Simulation summary

Compound, Symmetry, System, Theory, Remark, (+1/0) charge transition level above the VBM [eV], "Pressure dependence of the (+1/0) level above E_V, d(E_T − E_V)/dP [meV/GPa]", Pressure coefficient of E_C − ε(+1/0) [meV/GPa]
beta-Ga2O3, C2/m, "Pt on Ga's site, in its lowest form at each charge", r²SCAN, not checked against measurements, 2.73, 21, 24